Computed values

With LDA on r2SCAN+rVV10 geometries, we obtain for a vacuum-separated ZrO2 (101) slab containing 8 cation planes and constructed from the non-centrosymmetric orthorhombic structure (space group Pca2_1) (polar direction c, surface excess of 1 O per 37 Å² on each side, as peroxo species) (remark: not checked against measurements; includes the effect of the field from its faces' net charge; the bare film is only metastable; it may have no barrier to the lower form; only metastable) an energy change from the bare film (per O added as a peroxide, taking up O2, negative if favorable) of -0.216 eV.

Calculations on a vacuum-separated Hf0.5Zr0.5O2 (011) slab containing 8 cation planes and constructed from the non-centrosymmetric orthorhombic structure (space group Pca2_1) (c as the polar axis, Hf layers alternating with Zr layers, each surface carrying 5 adsorbed H2O per 37 Å²) with LDA on r2SCAN+rVV10 geometries (remark: the same calculation in r2SCAN+rVV10 missed its lab check; includes the effect of the field from its faces' net charge; the bare film is only metastable) yield an energy change from the bare film (per H2O taken up, negative if favorable) of -1.499 eV.

Calculations on a free-standing (010) film of 6 cation layers cut from antipolar orthorhombic (Pbca) HfO2 (indexed on a 10.0 × 5.2 × 5.0 Å cell, with 2 × (O replaced by NH) on each face per 50 Å² cell) with one-shot HSE06 on r2SCAN+rVV10 orbitals and geometries (remark: not checked against measurements; the bare film is only metastable) yield an energy change from the bare film (per O replaced by NH, taking up NH3 and giving off H2O, negative if favorable) of 0.819 eV.